Calculated properties

According to PBEsol on HSE06 bands with spin–orbit coupling, positive charge carriers (holes) in wurtzite zinc oxide has a conductivity mass at 300 K of 2.0 m_e, a density of states mass of all valleys at 300 K of 2.4 m_e, an effective density of states at 300 K of 9.3 ×10¹⁹ per cm³, a modelled Seebeck coefficient at 1e18 per cm3 at 300 K of 590 μV/K, an electronic permittivity of 4.10 and a static permittivity of 9.2.
According to PBEsol on HSE06 bands, positive charge carriers (holes) in rocksaline MgMoN2 has a conductivity mass at 300 K (a) of 0.34 m_e and a conductivity mass at 300 K (c) of 1.0 m_e.
At the PBEsol on HSE06 bands level, conduction-band electrons in ordered Sc0.5Al0.5N (Pmc21) (remark: Along at least one direction, the mobility isn't converged; The power factor isn't converged with the carriers' mesh of wavevectors) shows a conductivity mass at 300 K of 0.80 m_e, a density of states mass of all valleys at 300 K of 0.82 m_e, an effective density of states at 300 K of 1.9 ×10¹⁹ per cm³, a modelled Seebeck coefficient at 1e18 per cm3 at 300 K of -460 μV/K, an electronic permittivity of 5.10 and a static permittivity of 11.8.
According to PBEsol on HSE06 bands, positive charge carriers (holes) in A-type yttrium oxide has a conductivity mass at 300 K (a) of 1.6 m_e and a conductivity mass at 300 K (c) of 0.73 m_e.
At the PBEsol on HSE06 bands with spin–orbit coupling level, positive charge carriers (holes) in ordered In0.25Al0.75N (Cm) (remark: The mobility isn't shown to be converged with the carriers' mesh of wavevectors; The conductivity mass isn't shown to be converged with the carriers' mesh of wavevectors) shows a conductivity mass at 300 K of 1.8 m_e, a density of states mass of all valleys at 300 K of 3.4 m_e, an effective density of states at 300 K of 16 ×10¹⁹ per cm³, a modelled Seebeck coefficient at 1e18 per cm3 at 300 K of 640 μV/K, an electronic permittivity of 4.60 and a static permittivity of 8.9.
According to PBEsol on HSE06 bands, conduction-band electrons in 6H-silicon carbide (P63mc) has a conductivity mass at 300 K (a) of 0.36 m_e and a conductivity mass at 300 K (c) of 3.4 m_e.
According to PBEsol on HSE06 bands, electrons in hexagonal Li2O2 (P63/mmc) has a conductivity mass at 300 K (a) of 2.6 m_e and a conductivity mass at 300 K (c) of 0.38 m_e.
At the PBEsol on HSE06 bands level, electrons in InS (Pnnm) shows a conductivity mass at 300 K (a) of 0.73 m_e, a conductivity mass at 300 K (b) of 0.23 m_e and a conductivity mass at 300 K (c) of 0.48 m_e.